Compound & Case & Theory & Remark & Result \\
\hline
polar orthorhombic (Pca21) HfO$_{2}$ with N on 3.12% of the anion sites and compensating vacancies on 1.56% of the O sites & (111) film at -2% biaxial strain, Hf32O61N2 cell, uniform polarization reversal with oxygen crossing the cation planes, through Pbcm & r2SCAN meta-GGA & not checked against measurements & polarization reversal barrier 181.4 meV per formula unit; reaction energy of polarization switching, E$_{final}$ − E$_{initial}$, without dopant rearrangement 25.2 meV per formula unit; P$_{sp}$ (half the switching charge along c) 67.4 μC cm⁻² \\
HfO$_{2}$ (polar orthorhombic Pca2₁) doped with Y on 6.25% of the cation sublattice and charge-balanced by vacancies on 1.56% of O sites & (111) film at +1% biaxial strain, one quasi-random Hf30Y2O63 cell, uniform polarization reversal with the polar and spacer layers swapping roles & GGA-PBEsol & not checked against measurements; another path to the same state is lower & polarization reversal barrier 84.5 meV per formula unit \\
Hf$_{0.5}$Zr$_{0.5}$O$_{2}$ (polar orthorhombic Pca2₁) doped with Sr on 3.12% of the cation sublattice and charge-balanced by vacancies on 1.56% of O sites & (001) film at +2% biaxial strain, one quasi-random Zr16Hf15SrO63 cell, uniform polarization reversal with the polar and spacer layers swapping roles & r²SCAN+rVV10 & not checked against measurements; the path passes a structure below both polar states & polarization reversal barrier 19.5 meV per formula unit \\
wurtzite GaN co-doped with Zn (8.33% of cation sites) and Zr (8.33% of cation sites) & (0001) film at -2% biaxial strain, one quasi-random Ga40Zn4Zr4N48 cell, lowest unconstrained path found for polarization reversal in 48 formula units & GGA-PBEsol & not checked against measurements & polarization reversal barrier 107.7 meV per formula unit \\